First-principles data

- bare β-Ga2O3(010) surface, reaction H2 → H* + H* (dissociative adsorption), 1.37 nm² supercell: ωB97M-V//r2SCAN+rVV10 (remark: not checked against measurements; a product with both H on O may be much lower) reaction energy (from the separated reactants to the product) -1.11 eV
- amorphous indium gallium oxide with an atomic In:Ga ratio of 2:1, O atom (bonded to 3 In and 1 Ga; 3.93 Å from the defect) at an O vacancy (charge 0; the missing O was bonded to 3 In; nearest metals In at 1.7 Å, In at 2.0 Å, In at 2.2 Å, In at 3.2 Å and In at 3.3 Å): r2SCAN (remark: such values missed their lab check; a learned potential made the glass) quadrupole coupling C_Q of ¹⁷O -3.19 MHz, field-gradient asymmetry η 0.65